When NbTeSe2 (P2/m) is calculated with r²SCAN+rVV10, the electronic density of states at the Fermi level N(E_F) is 0.52 per eV per atom.
We ran r2SCAN meta-GGA on CaAg2PuS4 (I-4m2) and found that its electronic density of states at the Fermi level N(E_F) is 0.42 per eV per atom.
When the sodium lithium silver chloride NaLiAg2Cl6 (C2/c) is calculated with r²SCAN+rVV10, the electronic density of states at the Fermi level N(E_F) is 0.14 per eV per atom.
When La4NS3 (I4/mmm) is calculated with r2SCAN meta-GGA, the electronic density of states at the Fermi level N(E_F) is 0.45 per eV per atom.
When Ba3Au4 intermetallic (R-3) is calculated with r2SCAN meta-GGA, the electronic density of states at the Fermi level N(E_F) is 0.62 per eV per atom.
We ran r²SCAN+rVV10 on Sr6As2NS (P2_1/c) and found that its electronic density of states at the Fermi level N(E_F) is 0.27 per eV per atom.
We ran r2SCAN meta-GGA on LaAu4Al8Si (I4/mmm) and found that its electronic density of states at the Fermi level N(E_F) is 0.25 per eV per atom.
When Ag2InGeSe4 (Pmn21) is calculated with r²SCAN+rVV10, the electronic density of states at the Fermi level N(E_F) is 0.16 per eV per atom.
When CeU4CN4 (R-3m) is calculated with r2SCAN meta-GGA, the electronic density of states at the Fermi level N(E_F) is 0.91 per eV per atom.
We ran r2SCAN meta-GGA on La2SiN3 (Cmce) and found that its electronic density of states at the Fermi level N(E_F) is 0.31 per eV per atom.
When NbTeSe (P3m1) is calculated with r²SCAN+rVV10, the electronic density of states at the Fermi level N(E_F) is 0.71 per eV per atom.
When BaAu2Al2 (I4/mmm) is calculated with r2SCAN meta-GGA, the electronic density of states at the Fermi level N(E_F) is 0.53 per eV per atom.
When La8Rh2IrPt intermetallic (P2/m) is calculated with r2SCAN meta-GGA, the electronic density of states at the Fermi level N(E_F) is 0.91 per eV per atom.
When Ag5NiBr8 (Immm) is calculated with r²SCAN+U+rVV10, the electronic density of states at the Fermi level N(E_F) is 0.39 per eV per atom.
We ran r2SCAN meta-GGA on the neodymium copper germanide Nd3Cu4Ge4 (Immm) and found that its electronic density of states at the Fermi level N(E_F) is 0.21 per eV per atom.
When YbH2P2O7 (C2/c) is calculated with r2SCAN meta-GGA, the electronic density of states at the Fermi level N(E_F) is 0.080 per eV per atom.
We ran r2SCAN meta-GGA on Y8PtGa2 intermetallic (C2/m) and found that its electronic density of states at the Fermi level N(E_F) is 0.72 per eV per atom.
We ran r2SCAN meta-GGA on Cu7Ga intermetallic (Fm-3m) and found that its electronic density of states at the Fermi level N(E_F) is 0.25 per eV per atom.
When La5In2Ge2 (Cmce) is calculated with r2SCAN meta-GGA, the electronic density of states at the Fermi level N(E_F) is 0.87 per eV per atom.
When Y4MgAg5 intermetallic (P4/mmm) is calculated with r2SCAN meta-GGA, the electronic density of states at the Fermi level N(E_F) is 0.59 per eV per atom.
When U5Mo10B24 (Pmmn) is calculated with r2SCAN meta-GGA, the electronic density of states at the Fermi level N(E_F) is 0.38 per eV per atom.
When Ti12SnSb3 (Pmmm) is calculated with r2SCAN meta-GGA, the electronic density of states at the Fermi level N(E_F) is 0.86 per eV per atom.
When the thorium nickel germanide ThNi2Ge2 (I4/mmm) is calculated with r2SCAN meta-GGA, the electronic density of states at the Fermi level N(E_F) is 0.50 per eV per atom.
We ran r2SCAN meta-GGA on Ti2AuZn (Pmmm) and found that its electronic density of states at the Fermi level N(E_F) is 0.64 per eV per atom.